First-principles data

1. orthorhombic La1 N7 W2 Y2 (Cmc2₁): r²SCAN bulk modulus K 140 GPa
2. monoclinic B10 Ni9 Pd2 (C2/m): GGA-PBEsol bulk modulus K 271 GPa
3. LiNbO3-type zinc metagermanate (R3c): r²SCAN bulk modulus K 226 GPa
4. monoclinic Ba1 Ga4 O7 (C2/c): r²SCAN bulk modulus K 96 GPa